| Formula | Space group | Case | Method | Remark | Result |
|---|---|---|---|---|---|
| Ni$_{2}$Al$_{3}$ | #164 | 0.2 atomic percent excess aluminum | r2SCAN + transition-state theory with r2SCAN vibrations | this method missed its lab check on diffusion in compounds; leaves out a mechanism that could be faster; a lower path may exist | Arrhenius activation energy at 300 °C of the net-transport (not tracer) diffusivity of Ni (along c) 3.14 eV; log10 of the net-transport (not tracer) diffusivity of Ni in cm²/s at 100 °C (along c) -44.5; log10 of the net-transport (not tracer) diffusivity of Ni in cm²/s at 300 °C (along c) -29.9; log10 of the net-transport (not tracer) diffusivity of Ni in cm²/s at 400 °C (along c) -25.8; prefactor of the net-transport (not tracer) diffusivity of Ni (along c) 0.006 cm²/s; activation volume of the net-transport (not tracer) diffusivity of Ni (along c) 0.91 atomic volumes |
| NiSi | #62 | 0.2 atomic percent excess nickel | PBEsol + transition-state theory with r2SCAN vibrations | the same calculation in r2SCAN missed its lab check on diffusion in compounds; a lower path may exist | Arrhenius activation energy at 300 °C of the net-transport (not tracer) diffusivity of Ni (along a) 2.49 eV; log10 of the net-transport (not tracer) diffusivity of Ni in cm²/s at 100 °C (along a) -35.3; log10 of the net-transport (not tracer) diffusivity of Ni in cm²/s at 300 °C (along a) -23.5; log10 of the net-transport (not tracer) diffusivity of Ni in cm²/s at 400 °C (along a) -20.3 |
| Ni2Si | Pnma | 0.2 at.% excess Si | RPBE + transition-state theory with r2SCAN vibrations | the same calculation in r2SCAN missed its lab check on diffusion in compounds; a lower path may exist | Arrhenius activation energy at 300 °C of the net-transport (not tracer) diffusivity of Ni (along a) 1.19 eV; log10 of the net-transport (not tracer) diffusivity of Ni in cm²/s at 100 °C (along a) -20.0; log10 of the net-transport (not tracer) diffusivity of Ni in cm²/s at 300 °C (along a) -14.3; log10 of the net-transport (not tracer) diffusivity of Ni in cm²/s at 400 °C (along a) -12.8 |
| Ni$_{5}$Al$_{3}$ | #65 | stoichiometric compound, cell setting with a < b | r2SCAN + transition-state theory with r2SCAN vibrations | this method missed its lab check on diffusion in compounds; a lower path may exist | Arrhenius activation energy at 300 °C of the net-transport (not tracer) diffusivity of Ni (along b) 2.51 eV; log10 of the net-transport (not tracer) diffusivity of Ni in cm²/s at 100 °C (along b) -35.4; log10 of the net-transport (not tracer) diffusivity of Ni in cm²/s at 300 °C (along b) -23.6; log10 of the net-transport (not tracer) diffusivity of Ni in cm²/s at 400 °C (along b) -20.3; prefactor of the net-transport (not tracer) diffusivity of Ni (along b) 0.03 cm²/s; activation volume of the net-transport (not tracer) diffusivity of Ni (along b) 0.77 atomic volumes |